According to rev-vdW-DF2, the reaction Al(hfac)I* → Al(hfac)* + I* on Al/Cu-terminated η2-CuAl(001) (axes b < c < a) (hfac: hexafluoroacetylacetonate) has a Al-I distance in the transition state (breaking bond) of 3.17 Å, a magnitude of the transition state's imaginary frequency (rigid slab) of 22 cm-1, a net Bader charge on the adsorbate in the transition state of -1.92 e and a zero-point correction to the forward barrier of -0.02 eV.